First-principles data

RPBE at r2SCAN's lattice gives the H–vacancy complex (H_i–Va_Ca) in CaF2 (space group Fm-3m) (charge state -1, C_2v symmetry) a mean distance from H to 2 F neighbours (for the defect's H, 72-site cell, one k-point) of 1.155 Å and a distance H···F (to the nearest acceptor that the defect's H faces, 72-site cell, one k-point) of 1.159 Å.